Relaxed structures from a DFT study of interstitial O near the interface of amorphous HfO2 on amorphous InGaZnO4

They can include metastable forms and reference structures, such as a clean host or a free molecule. Learned potentials proposed many of the starting structures, and made any amorphous part.

A periodic cell (Ga20Hf40In20O161Zn20, charge -1, net moment 1 μB), relaxed in r2SCAN:
261
Lattice="11 0 0 0 11 0 0 0 26.3517" pbc="T T T"
O 7.892 1.071 0.051
O 6.073 8.407 0.106
In 1.73 9.324 0.249
O 4.395 5.722 0.433
O 5.197 0.1 0.457
Ga 0.875 4.357 0.709
O 3.454 8.28 0.665
In 9.556 2.168 0.907
O 10.384 5.618 0.905
Zn 5.251 2.042 0.996
O 0.208 7.983 1.127
O 7.644 9.805 1.527
Zn 6.997 7.525 1.613
O 7.195 5.446 1.711
In 4.857 9.587 1.817
In 1.886 1.067 1.904
In 9.702 9.566 1.892
O 0.747 10.315 1.858
O 0.746 2.86 1.974
O 1.858 5.386 1.971
Zn 7.286 0.623 2.073
O 3.664 2.181 2.184
In 3.66 6.616 2.214
Ga 9.006 5.543 2.27
O 8.797 7.485 2.338
O 6.633 2.44 2.355
Ga 0.665 6.783 2.474
O 9.27 0.879 2.671
O 9.235 3.686 2.66
O 5.375 7.775 2.794
O 3.21 10.488 2.796
Zn 2.966 3.799 2.897
Zn 6.221 4.223 2.949
O 1.999 7.853 3.114
O 5.857 10.88 3.395
O 4.519 4.906 3.462
Ga 1.643 9.645 3.574
Zn 4.242 0.963 3.71
O 10.482 5.956 3.659
In 0.109 3.853 3.803
Zn 8.171 2.464 3.872
O 10.343 9.312 3.953
O 1.218 0.671 4.097
In 10.211 0.384 4.646
O 2.002 4.042 4.572
O 7.696 6.022 4.555
In 9.159 7.621 4.587
In 5.806 7.228 4.775
O 3.679 6.853 4.945
Ga 6.846 10.416 4.851
O 6.787 3.326 5.014
O 7.316 8.692 4.986
O 8.185 0.716 5.239
O 10.207 2.688 5.243
O 3.751 1.779 5.378
O 2.184 9.528 5.38
In 3.66 4.841 5.551
Ga 7.294 4.847 5.922
In 2.038 0.651 6.092
Zn 5.437 2.202 6.074
Ga 3.002 8.068 6.105
O 5.963 0.13 6.314
O 5.654 5.635 6.31
O 0.01 10.72 6.546
O 9.891 7.541 6.567
O 4.778 8.496 6.695
Ga 10.634 3.148 6.992
Zn 0.338 8.797 6.977
Ga 7.743 1.015 7.104
O 8.342 4.924 7.437
O 1.839 7.512 7.402
Ga 4.874 10.169 7.465
O 1.002 1.972 7.594
O 3.27 4.533 7.555
O 0.028 4.851 7.566
O 6.487 2.294 7.688
Zn 5.566 6.995 7.726
O 3.13 10.729 7.706
O 9.207 2.208 7.787
Ga 9.695 6.206 7.796
O 8.475 10.62 8.048
Zn 1.737 5.669 8.108
In 10.4 0.446 8.471
O 7.234 7.283 8.639
In 7.818 3.49 8.962
O 0.538 9.582 8.985
O 5.775 10.443 9.011
Zn 2.064 2.233 9.146
Ga 4.202 4.516 9.243
O 4.532 6.437 9.237
In 7.541 9.205 9.236
Ga 2.366 9.972 9.25
Zn 5.526 1.401 9.469
O 3.954 2.652 9.51
O 10.221 6.85 9.5
O 3.667 8.887 9.925
O 6.087 4.465 9.971
O 2.44 5.342 10.056
O 2.196 0.45 10.28
O 7.197 1.963 10.287
O 10.098 1.05 10.432
In 6.354 6.54 10.534
Ga 3.199 7.109 10.505
Ga 10.876 8.626 10.486
O 8.906 4.076 10.702
O 9.112 9.313 10.7
O 1.371 2.703 10.931
Ga 9.639 5.792 10.929
O 6.385 8.723 11.048
O 1.495 7.778 11.055
Ga 4.859 9.821 11.107
O 5.042 0.63 11.304
In 8.318 0.605 11.361
Zn 0.674 0.602 11.53
In 3.408 1.822 11.584
Ga 1.749 4.365 11.577
O 8.162 6.618 11.561
Zn 6.891 3.41 11.722
O 0.036 5.057 11.905
O 4.567 6.675 11.874
O 3.514 3.897 12.078
O 0.344 9.737 12.23
In 9.914 3.133 12.425
In 8.166 8.528 12.53
O 4.041 9.307 12.712
O 8.017 2.172 12.879
Ga 4.455 5.167 12.921
Ga 1.244 8.184 12.922
O 7.557 10.584 12.958
O 10.616 7.219 13.12
O 10.792 1.376 13.183
O 6.107 4.368 13.181
O 2.678 0.947 13.331
Zn 5.295 8.092 13.425
O 2.186 6.534 13.459
O 1.289 3.779 13.584
O 6.982 7.607 13.943
Zn 10.364 10.413 13.927
O 9.648 4.359 14.119
Hf 0.297 5.563 14.112
O 9.511 8.667 14.23
Zn 3.304 10.254 14.171
Hf 7.321 0.978 14.537
Hf 1.412 2.001 14.451
O 1.828 8.743 14.714
O 4.343 5.481 14.787
O 5.622 2.27 15.069
Zn 8.423 7.209 15.185
Hf 5.892 4.275 15.283
Hf 3.011 7.025 15.3
O 4.607 8.264 15.336
O 8.851 10.958 15.29
O 0.567 0.162 15.454
O 8.332 2.426 15.728
O 5.99 10.828 15.706
O 7.445 5.392 15.834
O 2.825 2.537 15.855
O 1.612 5.572 15.856
O 10.122 6.139 15.854
O 0.116 2.656 15.981
O 3.267 10.727 16.047
Hf 9.21 4.226 16.168
Hf 9.906 1.103 16.512
Hf 4.496 1.267 16.485
Hf 5.836 9.036 16.718
Hf 1.318 9.703 16.693
O 7.636 8.167 16.774
O 2.394 7.801 17.152
O 10.808 8.259 17.185
O 5.47 4.233 17.287
Hf 1.739 3.324 17.45
Hf 0.59 6.409 17.45
O 10.866 4.36 17.564
O 10.443 10.608 17.821
O 5.174 7.366 17.853
O 5.815 1.435 18.021
O 8.341 4.544 18.016
Hf 6.743 5.971 18.115
Hf 9.063 8.772 18.18
O 9.335 1.984 18.274
O 3.445 2.269 18.255
O 2.224 10.258 18.349
O 2.095 5.122 18.547
O 5.103 9.878 18.484
O 7.954 10.407 18.578
O 1.008 2.043 18.749
Hf 3.56 8.474 18.994
Hf 5.202 3.185 19.105
O 8.12 7.156 19.113
Hf 9.849 3.795 19.279
O 10.601 6.082 19.31
Hf 9.659 0.473 19.624
Hf 6.301 0.242 19.736
Hf 2.54 0.842 19.672
O 5.856 5.211 19.689
O 1.669 7.757 19.683
O 9.977 8.84 20.009
O 6.822 2.454 20.137
O 4.535 1.246 20.36
Hf 1.405 5.749 20.376
O 0.488 0.146 20.598
O 8.665 4.776 20.564
O 4.279 7.549 20.616
O 3.005 9.894 20.597
O 9.67 2.231 20.756
O 4.15 3.808 20.774
O 0.439 4.04 20.756
O 8.113 0.175 20.925
Hf 9.264 6.71 20.886
Hf 0.807 9.103 21.032
O 2.261 1.962 21.4
O 5.982 9.912 21.422
Hf 4.686 5.685 21.583
Hf 7.535 3.505 21.69
O 0.176 7.01 21.745
O 7.885 7.828 21.824
Hf 0.373 2.249 21.866
O 2.566 5.927 21.992
Hf 4.191 9.215 22.242
Hf 4.122 2.317 22.306
O 6.535 5.184 22.27
Hf 7.911 9.776 22.384
O 2.086 8.681 22.6
O 10.066 9.535 22.578
O 4.035 0.207 22.831
O 6.16 2.405 22.854
O 8.983 5.699 22.873
O 5.095 7.376 23.07
O 8.705 2.914 23.24
O 4.164 4.276 23.206
O 0.598 0.818 23.448
O 0.403 3.399 23.518
Hf 7.257 6.725 23.543
Hf 1.536 6.955 23.451
O 8.518 0.12 24.008
O 7.259 8.763 24.104
O 3.255 2.107 24.281
Hf 9.685 4.434 24.333
Hf 10.399 10.417 24.373
O 3.978 9.261 24.5
O 6.125 0.313 24.56
Hf 7.305 2.011 24.572
O 0.107 6.02 24.616
O 2.966 6.34 24.698
Hf 4.127 0.238 24.863
O 5.9 5.838 24.875
O 0.62 8.631 24.889
Hf 1.198 2.067 24.996
Hf 4.013 4.354 25.175
O 8.484 6.359 25.274
Hf 4.595 7.421 25.315
O 8.227 3.628 25.591
O 5.57 3.06 25.712
Hf 7.28 10.035 25.782
O 10.799 0.815 25.922
O 10.737 3.358 25.92
Hf 10.156 7.28 25.872
O 9.303 9.256 25.9
O 2.262 3.696 25.997
O 2.384 0.384 26.107
Zn 6.878 4.872 26.254

A periodic cell (Ga20Hf40In20O161Zn20, charge -1, net moment 1 μB), relaxed in r2SCAN:
261
Lattice="11 0 0 0 11 0 0 0 26.3517" pbc="T T T"
O 7.908 1.066 0.047
O 6.078 8.396 0.092
In 1.734 9.312 0.247
O 4.389 5.712 0.424
O 5.197 0.091 0.459
Ga 0.862 4.343 0.705
O 3.461 8.273 0.663
In 9.581 2.137 0.928
O 10.366 5.59 0.87
Zn 5.256 2.032 1.005
O 0.226 7.956 1.121
O 7.643 9.798 1.518
Zn 7.002 7.513 1.599
O 7.197 5.436 1.699
In 4.861 9.582 1.826
In 1.894 1.051 1.914
In 9.706 9.554 1.888
O 0.755 10.298 1.852
O 0.733 2.838 1.961
O 1.853 5.374 1.96
Zn 7.295 0.61 2.086
O 3.666 2.175 2.183
In 3.666 6.606 2.209
Ga 9.01 5.53 2.256
O 8.805 7.478 2.314
O 6.638 2.424 2.365
Ga 0.684 6.78 2.484
O 9.281 0.842 2.663
O 9.235 3.67 2.653
O 5.385 7.766 2.779
O 3.216 10.476 2.814
Zn 2.971 3.794 2.894
Zn 6.237 4.214 2.952
O 2.019 7.842 3.123
O 4.53 4.907 3.443
O 5.863 10.867 3.405
O 10.484 5.948 3.641
Ga 1.642 9.633 3.585
Zn 4.256 0.963 3.713
In 0.116 3.847 3.797
Zn 8.178 2.468 3.89
O 10.367 9.297 3.947
O 1.221 0.662 4.09
O 7.713 6.013 4.537
In 10.211 0.375 4.638
O 2.008 4.046 4.569
In 9.171 7.615 4.575
In 5.825 7.221 4.757
Ga 6.85 10.414 4.866
O 6.791 3.329 5.027
O 3.703 6.848 4.959
O 7.33 8.689 4.994
O 8.186 0.722 5.24
O 10.201 2.688 5.236
O 3.757 1.783 5.375
O 2.151 9.505 5.408
In 3.699 4.82 5.532
Ga 7.316 4.852 5.92
In 2.04 0.675 6.082
Zn 5.432 2.228 6.089
Ga 3.026 8.064 6.115
O 5.98 0.141 6.338
O 5.684 5.65 6.321
O 0.013 10.736 6.542
O 9.918 7.557 6.555
O 4.789 8.52 6.714
Zn 0.379 8.812 6.93
Ga 10.631 3.162 6.979
Ga 7.733 1.034 7.102
O 1.865 7.518 7.425
O 3.294 4.508 7.546
O 8.345 4.954 7.454
Ga 4.877 10.19 7.481
O 0.999 1.996 7.598
O 0.034 4.862 7.57
O 6.47 2.306 7.724
Zn 5.623 7.027 7.709
O 3.139 10.778 7.707
O 9.198 2.228 7.782
Ga 9.712 6.227 7.782
Zn 1.76 5.659 8.033
O 8.466 10.643 8.066
In 10.402 0.465 8.447
O 7.258 7.306 8.703
In 7.842 3.505 8.969
O 0.543 9.607 8.999
Zn 2.051 2.309 9.147
O 5.753 10.45 9.058
Ga 4.232 4.545 9.207
O 4.559 6.462 9.213
Ga 2.356 10.042 9.235
In 7.55 9.244 9.266
Zn 5.519 1.422 9.476
O 10.183 6.896 9.503
O 3.949 2.706 9.58
O 3.636 8.924 9.914
O 6.11 4.49 10.016
O 2.466 5.362 10.022
O 2.202 0.528 10.271
O 7.194 1.985 10.305
O 10.093 1.035 10.415
Ga 3.189 7.135 10.43
In 6.355 6.565 10.539
Ga 10.893 8.656 10.498
O 9.02 4.066 10.69
O 9.109 9.282 10.773
O 1.293 2.79 10.932
Ga 9.663 5.798 10.89
O 1.493 7.757 11.065
O 6.359 8.723 11.085
Ga 4.829 9.851 11.09
O 5.029 0.654 11.337
In 8.334 0.633 11.374
Zn 0.672 0.66 11.505
Ga 1.712 4.46 11.515
In 3.391 1.864 11.595
Zn 6.857 3.358 11.723
O 8.178 6.519 11.72
O 4.522 6.688 11.848
O 0.094 5.296 11.956
O 3.391 3.919 12.225
O 0.445 9.789 12.202
In 9.959 3.172 12.46
In 8.093 8.591 12.583
O 3.92 9.307 12.682
O 8.023 2.19 12.893
Ga 4.442 5.197 12.904
Ga 1.424 8.303 12.892
O 7.517 10.599 12.959
O 10.781 1.367 13.176
O 6.165 4.484 13.151
O 2.678 0.98 13.339
O 10.622 7.49 13.275
Zn 5.207 8.086 13.373
O 2.118 6.586 13.513
O 1.038 3.762 13.634
Zn 7.762 5.798 13.701
O 6.899 7.519 13.862
Zn 10.43 10.406 13.891
O 9.407 4.609 13.966
O 9.768 8.466 13.981
Hf 0.326 5.602 14.171
Zn 3.322 10.297 14.2
Hf 1.397 1.982 14.486
Hf 7.34 0.951 14.554
O 1.85 8.792 14.738
O 4.31 5.507 14.754
O 5.589 2.234 15.04
O 8.918 10.885 15.21
Hf 3.011 7.065 15.347
O 4.617 8.279 15.301
Hf 5.718 4.206 15.382
O 0.605 0.191 15.453
O 8.365 2.361 15.71
O 7.374 5.202 15.673
O 6.036 10.82 15.739
O 2.826 2.558 15.852
O 1.689 5.532 15.879
O 10.246 5.981 15.884
O 0.049 2.688 15.951
O 3.292 10.731 16.075
Hf 9.187 4.223 16.168
Hf 9.905 1.084 16.488
Hf 4.505 1.244 16.523
Hf 5.829 9.01 16.744
Hf 1.269 9.686 16.729
O 7.496 7.996 16.919
O 2.357 7.808 17.162
O 10.784 8.207 17.155
O 5.402 4.243 17.319
Hf 1.75 3.32 17.478
Hf 0.584 6.363 17.459
O 10.873 4.301 17.636
O 10.463 10.57 17.762
O 8.311 4.583 17.944
O 5.054 7.362 17.85
O 5.844 1.448 18.032
Hf 6.745 6.07 18.113
Hf 9.02 8.705 18.135
O 9.319 1.927 18.263
O 3.464 2.258 18.261
O 2.216 10.235 18.356
O 5.1 9.882 18.501
O 7.948 10.368 18.517
O 2.101 5.106 18.572
O 1.022 1.984 18.711
Hf 3.538 8.474 19.011
Hf 5.217 3.193 19.146
O 8.108 7.143 19.195
Hf 9.818 3.717 19.28
O 10.585 6.111 19.311
Hf 9.683 0.379 19.608
Hf 6.311 0.225 19.728
Hf 2.554 0.824 19.686
O 5.834 5.271 19.673
O 1.667 7.747 19.706
O 9.975 8.95 19.951
O 6.843 2.484 20.159
O 4.56 1.25 20.365
Hf 1.377 5.738 20.384
O 8.635 4.732 20.518
O 0.523 0.14 20.6
O 4.276 7.57 20.637
O 3.014 9.905 20.605
O 9.698 2.154 20.734
O 0.398 4.017 20.729
O 4.164 3.81 20.784
O 8.113 0.136 20.883
Hf 9.252 6.637 20.91
Hf 0.786 9.101 21.039
O 2.27 1.976 21.386
O 5.99 9.902 21.428
Hf 4.675 5.702 21.579
Hf 7.532 3.522 21.735
O 0.15 7.002 21.749
O 7.923 7.809 21.847
Hf 0.374 2.216 21.865
O 2.551 5.917 21.985
Hf 4.127 2.317 22.319
O 6.516 5.194 22.264
Hf 4.191 9.213 22.251
Hf 7.915 9.761 22.377
O 2.084 8.672 22.594
O 10.085 9.533 22.558
O 4.04 0.21 22.834
O 8.95 5.61 22.842
O 6.161 2.411 22.872
O 5.093 7.372 23.075
O 8.729 2.865 23.236
O 4.155 4.276 23.206
O 0.612 0.797 23.442
O 0.409 3.379 23.509
Hf 1.533 6.952 23.455
Hf 7.249 6.717 23.554
O 8.524 0.099 23.996
O 7.251 8.76 24.094
O 3.263 2.105 24.287
Hf 9.69 4.408 24.336
Hf 10.405 10.399 24.371
O 3.975 9.257 24.498
O 6.129 0.307 24.565
Hf 7.322 1.992 24.577
O 0.095 6.006 24.594
O 2.959 6.335 24.694
Hf 4.131 0.232 24.87
O 5.897 5.83 24.875
O 0.623 8.612 24.882
Hf 1.201 2.049 24.994
Hf 4.001 4.343 25.174
O 8.491 6.368 25.236
Hf 4.593 7.413 25.318
O 8.207 3.638 25.559
O 5.564 3.061 25.726
Hf 7.283 10.023 25.781
O 10.805 0.785 25.91
O 10.727 3.324 25.912
Hf 10.159 7.264 25.869
O 9.306 9.24 25.892
O 2.247 3.69 25.987
O 2.388 0.377 26.104
Zn 6.836 4.832 26.263

A periodic cell (Ga20Hf40In20O161Zn20, charge -1, net moment 1 μB), relaxed in r2SCAN:
261
Lattice="11 0 0 0 11 0 0 0 26.3517" pbc="T T T"
O 7.809 1.067 0.069
O 6.009 8.413 0.136
In 1.697 9.338 0.23
O 4.341 5.736 0.45
O 5.153 0.098 0.453
Ga 0.843 4.368 0.726
O 3.402 8.287 0.684
In 9.466 2.206 0.886
O 10.348 5.629 0.922
Zn 5.213 2.036 0.999
O 0.195 7.989 1.124
Zn 6.98 7.568 1.636
O 7.604 9.796 1.551
O 7.164 5.476 1.739
In 4.818 9.586 1.817
In 1.857 1.073 1.897
In 9.679 9.594 1.884
O 0.725 10.321 1.853
O 0.746 2.88 1.995
O 1.827 5.394 1.99
Zn 7.25 0.618 2.078
O 3.64 2.177 2.19
In 3.633 6.619 2.24
O 6.612 2.445 2.343
Ga 8.975 5.558 2.299
O 8.79 7.502 2.339
Ga 0.641 6.797 2.475
O 9.246 0.894 2.654
O 9.214 3.7 2.673
O 5.349 7.783 2.811
O 3.189 10.487 2.806
Zn 2.927 3.797 2.89
Zn 6.19 4.218 2.924
O 1.973 7.851 3.142
O 5.835 10.883 3.402
O 4.497 4.881 3.458
Ga 1.622 9.646 3.578
Zn 4.218 0.967 3.71
O 10.466 5.968 3.671
Zn 8.154 2.454 3.846
In 0.098 3.872 3.806
O 10.341 9.33 3.945
O 1.233 0.655 4.1
O 7.713 6.021 4.545
In 10.223 0.403 4.634
O 1.991 4.028 4.589
In 9.168 7.637 4.585
In 5.817 7.21 4.769
Ga 6.852 10.408 4.831
O 3.687 6.821 4.936
O 6.796 3.304 5.015
O 7.322 8.686 4.988
O 8.196 0.704 5.218
O 10.239 2.664 5.236
O 3.766 1.772 5.395
O 2.166 9.494 5.398
In 3.669 4.804 5.546
Ga 7.319 4.83 5.901
In 2.065 0.625 6.094
Zn 5.466 2.177 6.074
Ga 3.019 8.037 6.093
O 5.995 0.115 6.312
O 5.673 5.604 6.291
O 0.032 10.719 6.53
O 9.932 7.542 6.551
O 4.804 8.464 6.673
Zn 0.401 8.792 6.942
Ga 10.69 3.116 6.977
Ga 7.802 0.997 7.081
O 8.399 4.886 7.393
O 1.881 7.477 7.409
Ga 4.924 10.133 7.447
O 0.093 4.821 7.525
O 1.056 1.946 7.602
O 3.313 4.501 7.562
O 6.536 2.261 7.688
Ga 9.758 6.166 7.735
Zn 5.581 6.957 7.701
O 3.19 10.704 7.699
O 9.261 2.175 7.764
O 8.535 10.602 8.024
Zn 1.788 5.64 8.122
In 10.462 0.423 8.46
O 7.274 7.213 8.594
In 7.88 3.46 8.939
O 0.65 9.572 8.953
O 5.841 10.373 8.993
Zn 2.146 2.207 9.134
Ga 4.256 4.484 9.243
O 4.578 6.408 9.233
In 7.638 9.136 9.152
Ga 2.471 9.944 9.258
Zn 5.627 1.365 9.412
O 10.283 6.798 9.441
O 4.034 2.616 9.49
O 6.149 4.416 9.975
O 3.76 8.866 9.974
O 2.505 5.311 10.077
O 2.326 0.418 10.294
O 7.328 1.868 10.254
O 10.191 1.028 10.421
Ga 0.002 8.582 10.433
In 6.391 6.536 10.488
Ga 3.239 7.097 10.531
O 9.064 3.979 10.597
O 9.223 9.193 10.58
Ga 9.744 5.71 10.835
O 1.463 2.655 10.927
O 6.593 8.7 11.008
O 1.565 7.777 11.106
Ga 5.06 9.799 11.051
In 8.429 0.476 11.333
O 5.213 0.634 11.254
Zn 0.78 0.592 11.493
In 3.539 1.775 11.555
Ga 1.828 4.311 11.596
O 8.188 6.367 11.568
Zn 6.917 3.215 11.697
O 0.105 5.017 11.848
O 4.617 6.691 11.864
O 3.621 3.853 12.065
O 0.32 9.757 12.138
In 10.012 3.063 12.343
In 8.573 8.354 12.495
Ga 4.568 5.156 12.842
O 4.525 9.445 12.772
O 8.11 2.04 12.854
O 10.427 7.263 12.946
Ga 1.115 8.271 13.015
O 6.255 4.391 13.109
O 8.366 10.407 13.092
O 10.988 1.388 13.186
O 2.896 1.011 13.377
O 1.318 3.833 13.534
Zn 5.611 8.149 13.522
Zn 7.836 5.666 13.57
O 1.992 6.603 13.554
O 7.297 7.49 13.833
O 9.443 4.483 13.889
Zn 10.408 10.51 13.858
Hf 0.271 5.574 14.032
Zn 3.609 10.363 14.155
O 2.329 8.903 14.426
Hf 1.561 2.039 14.457
Hf 7.703 0.921 14.685
O 4.291 5.439 14.661
O 0.237 8.981 14.86
O 5.824 2.192 15.145
Hf 3.006 7.038 15.294
O 4.747 8.069 15.304
O 9.348 0.075 15.423
Hf 5.717 4.189 15.362
O 7.358 5.191 15.56
O 6.606 10.584 15.624
O 0.995 0.461 15.772
O 8.585 2.422 15.804
O 3.015 2.703 15.802
O 0.244 2.94 15.817
O 10.262 6.037 15.773
O 1.714 5.468 15.939
Hf 9.152 4.348 16.144
O 4.029 10.652 16.059
Hf 4.536 1.443 16.566
Hf 10.259 1.347 16.694
Hf 5.661 9.188 16.71
Hf 0.922 9.646 16.773
O 2.119 7.857 17.006
O 7.288 8.027 17.058
Hf 1.777 3.495 17.345
O 5.399 4.305 17.309
O 10.526 8.163 17.34
Hf 0.504 6.392 17.422
O 10.793 4.343 17.632
O 8.244 4.748 17.921
O 4.823 7.412 17.881
O 10.4 10.609 17.891
O 5.809 1.497 18.073
Hf 6.588 6.193 18.127
Hf 8.814 8.739 18.25
O 2.254 10.271 18.203
O 3.414 2.402 18.266
O 0.974 1.94 18.351
O 9.278 2.029 18.363
O 2.028 5.199 18.579
O 5.07 9.896 18.623
O 7.86 10.461 18.665
Hf 3.434 8.534 18.989
Hf 5.149 3.284 19.177
Hf 9.712 3.871 19.305
O 10.486 6.101 19.343
O 7.941 7.189 19.294
Hf 2.434 0.858 19.57
Hf 9.498 0.486 19.669
O 5.682 5.363 19.695
O 1.551 7.812 19.68
Hf 6.186 0.248 19.803
O 9.836 8.866 20.064
O 6.752 2.564 20.19
O 4.449 1.297 20.35
Hf 1.289 5.792 20.379
O 0.385 0.216 20.548
O 8.518 4.829 20.561
O 2.843 9.982 20.591
O 0.364 4.023 20.684
O 4.15 7.664 20.68
O 9.557 2.279 20.821
O 4.074 3.86 20.802
Hf 9.175 6.738 20.937
O 7.99 0.234 21.014
Hf 0.686 9.158 21.044
O 2.167 2.003 21.309
O 5.894 9.93 21.492
Hf 4.592 5.758 21.59
Hf 7.475 3.55 21.765
O 0.086 7.033 21.778
Hf 0.294 2.258 21.86
O 7.824 7.854 21.911
O 2.469 5.957 21.991
Hf 4.072 9.236 22.238
Hf 4.021 2.345 22.29
O 6.433 5.225 22.284
Hf 7.811 9.807 22.442
O 1.983 8.715 22.601
O 10.005 9.584 22.588
O 3.935 0.239 22.826
O 6.06 2.438 22.879
O 8.882 5.654 22.894
O 5.01 7.403 23.101
O 4.068 4.311 23.215
O 8.601 2.921 23.335
O 0.538 0.835 23.446
O 0.314 3.417 23.513
Hf 1.459 6.983 23.46
Hf 7.175 6.732 23.568
O 8.45 0.104 24.058
O 7.176 8.761 24.158
O 3.168 2.128 24.266
Hf 9.615 4.439 24.382
Hf 10.339 10.436 24.39
O 6.058 0.308 24.544
O 3.878 9.286 24.518
Hf 7.184 2.038 24.618
O 0.026 6.041 24.619
O 2.891 6.369 24.717
Hf 4.059 0.264 24.848
O 5.824 5.837 24.893
O 0.553 8.645 24.898
Hf 1.135 2.091 24.991
Hf 3.961 4.374 25.177
O 8.42 6.349 25.304
Hf 4.522 7.443 25.329
O 5.497 3.037 25.698
O 8.18 3.62 25.695
Hf 7.214 10.045 25.801
O 10.732 0.842 25.926
O 10.699 3.38 25.937
Hf 10.101 7.292 25.898
O 9.251 9.261 25.929
O 2.215 3.711 26.001
O 2.328 0.411 26.108
Zn 6.868 4.951 26.268
